First-principles data

When VNbMo6 in P4/mmm is calculated with r2SCAN, the density is 9.588 g/cm³, the mean distance to the nearest neighbour is 2.717 Å, the lattice constant a is 4.448 Å, the lattice constant c is 6.299 Å and the mean distance from the V site to its 8 nearest neighbours is 2.708 Å.